compound; symmetry; case; method; formation energy from the elements [eV/atom]
Au3NaSe2; C2/m; -; r2SCAN; -0.39
ScTl2NaF6; P4/mmm; -; r2SCAN; -3.07
SiB2O5; Fdd2; non-spin-polarized; PBE; -2.50
WVC2; P63/mmc; -; r2SCAN; -0.24
TlHgAuC3N3; C2/m; -; r2SCAN+rVV10; 0.36
CdSr2As2; Cmc21; -; PBE; -0.96
NiCoLiSi; F-43m; non-spin-polarized; r2SCAN; -0.39
BiSb(BO3)2; Pc; -; r2SCAN; -1.95